Computed values

- ZrMnZn₃Cu (space group R3m, No. 160): r2SCAN meta-GGA atomic orbital magnetic moment (most magnetic element) 0.006 μB, mixing enthalpy with respect to F-43m ZrMnZn₄ and F-43m ZrMnCu₄ -27.34 meV per atom, Voigt-Reuss-Hill Poisson ratio ν_VRH 0.284, aggregate compressional wave velocity V_P 4.976 km s⁻¹, isotropic aggregate V_S 2.732 km s⁻¹, Debye temperature from elastic wave velocities 370.0 K
- MnCr₃Pt₁₂ (space group Im-3m, No. 229): r2SCAN meta-GGA atomic orbital magnetic moment (most magnetic element) 0.023 μB, mixing enthalpy with respect to Pm-3m MnPt₃ and Pm-3m CrPt₃ 4.884 meV per atom, Voigt-Reuss-Hill Poisson ratio ν_VRH 0.328, aggregate compressional wave velocity V_P 4.478 km s⁻¹, isotropic aggregate V_S 2.265 km s⁻¹, Debye temperature from elastic wave velocities 307.8 K